{"compound": "Ca3Mg3Te2O12", "space_group": "Ia-3d", "method": "r2SCAN", "density [g/cm³]": 4.24, "energy above competing phases [meV/atom]": 11, "cohesive energy [eV/atom]": 4.99}
{"compound": "InZr₇Hf₂C₈Sb", "space_group": "No. 156", "method": "r2SCAN", "density [g/cm³]": 7.88, "energy above competing phases [meV/atom]": 24, "cohesive energy [eV/atom]": 7.17, "states at Fermi level [per eV per atom]": 0.25}
{"compound": "Ga₂W", "space_group": "No. 180", "method": "r2SCAN", "density [g/cm³]": 11.81, "cohesive energy [eV/atom]": 4.42, "states at Fermi level [per eV per atom]": 0.742}
{"compound": "Mn₁₅VNb₁₅Si", "space_group": "No. 160", "method": "r2SCAN", "density [g/cm³]": 8.43, "energy above competing phases [meV/atom]": 113, "cohesive energy [eV/atom]": 4.79, "states at Fermi level [per eV per atom]": 0.36}
{"compound": "BaRa₄O₅", "space_group": "No. 87", "method": "r²SCAN+rVV10", "density [g/cm³]": 8.20, "energy above competing phases [meV/atom]": 6, "cohesive energy [eV/atom]": 4.96}
{"compound": "SnB6", "space_group": "P-3m1", "method": "r2SCAN", "density [g/cm³]": 3.84, "cohesive energy [eV/atom]": 5.67, "states at Fermi level [per eV per atom]": 0.071}
{"compound": "Ga₂ZnSiAs₄", "space_group": "No. 111", "method": "r2SCAN", "density [g/cm³]": 5.01, "cohesive energy [eV/atom]": 3.26}
{"compound": "Hf₅Mg₄Sc₁₁As₂₀", "space_group": "No. 87", "method": "r2SCAN", "density [g/cm³]": 6.06, "energy above competing phases [meV/atom]": 14, "cohesive energy [eV/atom]": 4.81, "states at Fermi level [per eV per atom]": 0.13}
{"compound": "PbMn3(PO4)3", "space_group": "Imma", "method": "r²SCAN+U", "density [g/cm³]": 4.56, "energy above competing phases [meV/atom]": -17}
{"compound": "PdGaGe₂Ir₂Te₃", "space_group": "No. 14", "method": "r²SCAN+rVV10", "density [g/cm³]": 9.91, "cohesive energy [eV/atom]": 4.68}
{"compound": "SnNi₂NaTe₂", "space_group": "No. 194", "method": "r2SCAN", "density [g/cm³]": 6.58, "energy above competing phases [meV/atom]": 19, "cohesive energy [eV/atom]": 3.48, "states at Fermi level [per eV per atom]": 0.35}
{"compound": "ordered Hf₀.₅Zr₀.₅O₂", "space_group": "No. 4", "method": "r2SCAN", "density [g/cm³]": 8.22, "energy above competing phases [meV/atom]": 19, "cohesive energy [eV/atom]": 7.67}
{"compound": "Ru₂Zr₈N₅", "space_group": "No. 129", "method": "r2SCAN", "density [g/cm³]": 7.81, "energy above competing phases [meV/atom]": 15, "cohesive energy [eV/atom]": 6.96, "states at Fermi level [per eV per atom]": 0.30}
{"compound": "Pt₈Sr₂As", "space_group": "No. 38", "method": "r2SCAN", "density [g/cm³]": 14.35, "energy above competing phases [meV/atom]": -21, "cohesive energy [eV/atom]": 5.43, "states at Fermi level [per eV per atom]": 0.46}
{"compound": "BiRh₄TiSc₃Te₃", "space_group": "No. 215", "method": "r²SCAN+rVV10", "density [g/cm³]": 8.09, "energy above competing phases [meV/atom]": -12, "cohesive energy [eV/atom]": 5.31}
{"compound": "Zr₂NiTe₄", "space_group": "No. 12", "method": "r2SCAN", "density [g/cm³]": 7.04, "energy above competing phases [meV/atom]": 104, "cohesive energy [eV/atom]": 4.40, "states at Fermi level [per eV per atom]": 0.36}
{"compound": "In₆Cu₇LaO₁₄", "space_group": "No. 148", "method": "HSE06", "density [g/cm³]": 6.22, "energy above competing phases [meV/atom]": 26}
{"compound": "PbBi7V8O32", "space_group": "P1", "method": "r2SCAN", "density [g/cm³]": 6.72, "energy above competing phases [meV/atom]": 20, "cohesive energy [eV/atom]": 5.15}
{"compound": "Re₂Cu₃O₉", "space_group": "No. 11", "method": "r2SCAN", "density [g/cm³]": 5.79, "energy above competing phases [meV/atom]": 36, "cohesive energy [eV/atom]": 5.04, "states at Fermi level [per eV per atom]": 0.22}
{"compound": "LaCaLi₄SbTe₂Se", "space_group": "No. 156", "method": "r²SCAN+rVV10", "density [g/cm³]": 4.26, "energy above competing phases [meV/atom]": 55, "cohesive energy [eV/atom]": 3.77}
{"compound": "LiF", "method": "r²SCAN+rVV10", "density [g/cm³]": 2.75, "energy above competing phases [meV/atom]": -767, "cohesive energy [eV/atom]": 4.46, "experimental value": "density 2.64 g/cm³ (cubic, 298 K), cohesive energy 204 kcal/mol (six-coordinate structure)"}
{"compound": "AlFe₂", "space_group": "No. 164", "method": "r2SCAN", "density [g/cm³]": 6.24, "cohesive energy [eV/atom]": 4.44, "states at Fermi level [per eV per atom]": 0.928}
{"compound": "TiBi₂O₅", "space_group": "No. 36", "method": "r2SCAN", "density [g/cm³]": 7.31, "energy above competing phases [meV/atom]": 14, "cohesive energy [eV/atom]": 5.00}
{"compound": "TiO₂(H)", "method": "r2SCAN", "density [g/cm³]": 3.45, "energy above competing phases [meV/atom]": 65, "cohesive energy [eV/atom]": 6.72, "experimental value": "density 3.46 g/cm³ (hollandite TiO2(H)); TiO2 (rutile, P42/mnm): cohesive energy 6.63 eV per atom"}
{"compound": "BaLa4Cu4Au", "space_group": "Cmcm", "method": "PBEsol", "density [g/cm³]": 7.50, "energy above competing phases [meV/atom]": 60, "states at Fermi level [per eV per atom]": 0.97}
{"compound": "Ga₂Fe₃", "space_group": "No. 12", "method": "r2SCAN", "density [g/cm³]": 8.05, "cohesive energy [eV/atom]": 4.01, "states at Fermi level [per eV per atom]": 0.471}
{"compound": "SrLa7Ti8Sb8O48", "space_group": "P1", "method": "HSE06", "density [g/cm³]": 5.39, "energy above competing phases [meV/atom]": 30}
{"compound": "Ni₇Te₄", "space_group": "No. 71", "method": "r2SCAN", "density [g/cm³]": 8.25, "energy above competing phases [meV/atom]": 180, "cohesive energy [eV/atom]": 3.75, "states at Fermi level [per eV per atom]": 0.78}
{"compound": "InLiO₂", "space_group": "No. 166", "method": "r²SCAN+rVV10", "density [g/cm³]": 5.93, "cohesive energy [eV/atom]": 4.47}
{"compound": "Al₆Zr₇Mg", "space_group": "No. 187", "method": "r2SCAN", "density [g/cm³]": 4.99, "energy above competing phases [meV/atom]": 53, "cohesive energy [eV/atom]": 4.94, "states at Fermi level [per eV per atom]": 0.43}
{"compound": "LiZnGaSi3S3", "space_group": "Pmc21", "method": "r²SCAN+rVV10", "density [g/cm³]": 3.00, "energy above competing phases [meV/atom]": 20, "cohesive energy [eV/atom]": 4.06}
{"compound": "WTa₃Sn₂MgLiO₁₆", "space_group": "No. 35", "method": "r2SCAN", "density [g/cm³]": 7.51, "energy above competing phases [meV/atom]": 14, "cohesive energy [eV/atom]": 6.27}